r2SCAN+D3(BJ) run on orthorhombic Ag₂SnTiS₄(110) slab [Pmn2₁], 10.5 Å film finished: ionization energy = 5.7 eV
PBEsol run on WMo2Se4Te2, sheet (remark: doubtful) finished: ionization energy = 5.4 eV
r2SCAN+D3(BJ) run on tetragonal CdAs₂(001) slab [P4₁2₁2], 10.3 Å film finished: ionization energy = 4.7 eV
HISS run on Cr2Ag2SbS6 [C2/m], (010) surface, 16.1 Å film finished: ionization energy = 5.2 eV
r2SCAN run on PbZnTe2, sheet (remark: doubtful) finished: ionization energy = 5.8 eV
r2SCAN run on orthorhombic Pb₃SeTe₂(100) slab [Pmmn], 8.9 Å film finished: ionization energy = 4.8 eV
WC run on trigonal SrSn₂Se₃(10-10) slab [P-3m1], 14.8 Å film finished: ionization energy = 4.7 eV
HSE06 run on Rb₂AgRhCl₆, thin (10-10)-oriented layer, about 12 Å thick (on the ordered crystal's own axes), with Cs for the outermost Rb finished: ionization energy = 5.7 eV
SCAN run on monoclinic CsNaZnS₂(100) slab [C2/c], 10.0 Å film finished: ionization energy = 4.8 eV
vdW-DF3-opt1 run on orthorhombic In₂AlP₃(110) slab [Cmc2₁], 11.9 Å film finished: ionization energy = 5.5 eV
HSE06 run on rhombohedral RbErO₂(11-20) slab [R-3m], 3.4 Å film finished: ionization energy = 4.7 eV
r2SCAN+rVV10 run on monoclinic Sr₂PbSnO₆(010) slab [P2₁/c], 5.9 Å film finished: ionization energy = 5.5 eV
HSE12s run on rhombohedral NpO₂F₂ [R-3m], freestanding sheet, 1 layer finished: ionization energy = 10.7 eV
HSEsol run on Ba2CdBi2 [Cmc21], (100) surface, 5.0 Å film finished: ionization energy = 3.0 eV
HISS run on SrWO4 [Cmc21], (110) surface, 11.2 Å film (remark: doubtful: the cells may differ in a second way, such as a distortion that only some of them made, so their differences needn't come from the stated change) finished: ionization energy = 7.8 eV
HISS+SOC run on orthorhombic CsLiCu₂Br₄(001) slab [I222], 13.5 Å film finished: ionization energy = 6.9 eV